Computed values

Task: estimate the DFT-HSE06 result for a vacant oxygen site complexed with hydrogen in an interstitial position (Va$_{\mathrm{O}}$–H$_{\mathrm{i}}$) in monoclinic HZO (HfZrO$_{4}$) in Pc, no. 7 (polar orthorhombic phase, Hf and Zr in alternate (001) planes, charge -2, spin 1/2, on the O site with 1 Hf and 2 Zr at a mean 2.11 Å, about C1 symmetry, nucleus: Zr with 1 H at 1.99 Å and 6 O at 2.12 to 2.48 Å, with the most spin) (remark: not checked against measurements).
Answer: quadrupole interaction constant eQV_zz/h for zirconium-91 21.7 MHz and quadrupole asymmetry parameter 0.66

Task: estimate the DD-PBE0 on HSE06 geometries result for a vacancy of O next to a vacancy of O in monoclinic ZrO2 in P21/c (charge +1, spin 1/2, on the O site with 4 Zr at a mean 2.21 Å and the O site with 3 Zr at a mean 2.09 Å, about C1 symmetry, nucleus: Zr with 7 O at 2.06 to 2.27 Å, 3.41 Å from the atom with the most spin) (remark: not checked against measurements).
Answer: quadrupole interaction constant eQV_zz/h for zirconium-91 -28.7 MHz